With PBEsol on r2SCAN geometries, we obtain for F on O's site (2.0 Å into the amorphous SiO2 from the electrode's outer plane; nearest its centre are F at 0.0 Å, Si at 1.6 Å and Ti at 2.2 Å) in a stack of metal-insulator-metal stack (amorphous SiO₂, TiN(001) electrodes, O excess of 1.7 atoms/nm²) (remark: atoms' shifts narrowly missed their lab check; one small model of the interface) an initial-state Ti 2p binding-energy shift caused by the defect (one atom 3.2 Å from the defect's centre) of -0.77 eV, an initial-state O 1s binding-energy shift caused by the defect (one atom 3.3 Å from the defect's centre) of -0.42 eV, an initial-state N 1s binding-energy shift caused by the defect (one atom 3.3 Å from the defect's centre) of 0.16 eV and an initial-state Si 2p binding-energy shift caused by the defect (one atom 3.4 Å from the defect's centre) of -0.10 eV.